First-principles data

the reaction SiH3N(CH3)2* → SiH2N(CH3)2* + H* on Ni/Si-terminated NiSi(111) precovered with 1.9 (EtCp) per nm², 1.54 nm² cell
functional: RPBE//rev-vdW-DF2
remark: the saddle has no imaginary mode on a rigid slab; the saddle is mainly another motion than the bond's breaking; the clean surface's cell may differ in width; the clean surface's value is doubtful
energy of the transition state less that on the clean surface, both relative to the gas: 0.74 eV

reaction Ru(hfac)2(CO)2* → Ru(hfac)(CO)2* + hfac* on Ru(0001) precovered with 23.9 B per nm², 1.59 nm² cell, hfac: hexafluoroacetylacetonate
functional: r2SCAN+rVV10//rev-vdW-DF2
remark: the same calculation in rev-vdW-DF2 missed its lab check on clean surfaces' barriers; the surface itself rearranges; the search may have missed a lower arrangement of the layer; the clean surface was searched harder than the layer; only an estimate, as no saddle converged; the clean surface's value is doubtful; it binds differently on the clean surface
energy of the transition state less that on the clean surface, both relative to the gas: 2.90 eV

the reaction Mo((CH3)3CN)2Cl2* → Mo((CH3)3CN)2Cl* + Cl* on Mo(110) precovered with 5.7 CH3 per nm², 1.75 nm² cell
functional: RPBE//rev-vdW-DF2
remark: the saddle has no imaginary mode on a rigid slab; the clean surface's value is doubtful
energy of the transition state less that on the clean surface, both relative to the gas: 3.45 eV

the reaction Rh(EtCp)(cod)* → Rh(cod)* + (EtCp)* on Rh(211) precovered with 11.2 H per nm², 1.78 nm² cell, cod: 1,5-cyclooctadiene
functional: RPBE//rev-vdW-DF2
remark: the clean surface was searched harder than the layer; it binds differently on the clean surface
energy of the transition state less that on the clean surface, both relative to the gas: 0.45 eV

the reaction SiHCl3* → SiHCl2* + Cl* on Si-terminated tetragonal MoSi2(112) precovered with 8.1 Cl per nm², 1.24 nm² cell
functional: r2SCAN+rVV10//rev-vdW-DF2
remark: the same calculation in rev-vdW-DF2 missed its lab check on clean surfaces' barriers; the layer has a lower arrangement that the search missed; the surface itself rearranges; the layer rearranges into a higher form than its reference, and a lower one may exist; may include a further rebuilding of the surface; it binds differently on the clean surface
energy of the transition state less that on the clean surface, both relative to the gas: 2.31 eV

reaction Ir(cod)(Cp)* → Ir(Cp)* + cod* on Ir(211) precovered with 7.7 NH per nm², 1.82 nm² cell, cod: 1,5-cyclooctadiene
functional: rev-vdW-DF2
remark: this method missed its lab check on clean surfaces' barriers; the clean surface was searched harder than the layer; DFT didn't follow the whole path; the clean surface's value is doubtful; it binds differently on the clean surface
energy of the transition state less that on the clean surface, both relative to the gas: 0.56 eV

reaction OH* → H* + O* on Ni-terminated δ-Ni2Si(100) (axes b < a < c) precovered with 13.4 Si per nm², 1.05 nm² of surface per periodic cell
functional: optB88-vdW//rev-vdW-DF2
remark: the same calculation in rev-vdW-DF2 missed its lab check on clean surfaces' barriers; the barrier may be too high, as the path starts above the reactants' lowest state
energy of the transition state less that on the clean surface, both relative to the gas: -1.08 eV

SiHCl3* → SiHCl2* + Cl* step on Si-terminated t-WSi2(112) at a CO precoverage of 9.6 nm⁻², 1.24 nm² of surface per periodic cell
functional: RPBE//rev-vdW-DF2
remark: the layer has a lower arrangement that the search missed; the surface itself rearranges; counts from the reactant's rearranged layer; the top may be too high, as its layer is in a higher form than the reactant's; the search may have missed a lower arrangement of the layer; may include a further rebuilding of the surface; the layer is metastable; it binds differently on the clean surface
energy of the transition state less that on the clean surface, both relative to the gas: 1.53 eV